According to DFT-PBEsol, wurtzite germanium carbide in P6₃mc (at 3 GPa) (remark: without LO-TO splitting) has a highest zone-center phonon frequency of 769 cm-1.
At the PET-OMAD-S (machine-learned potential) level, Sc₃InAl₂N₆ in P3m1 (at 4 GPa) (remark: without LO-TO splitting) shows a highest zone-center phonon frequency of 701 cm-1.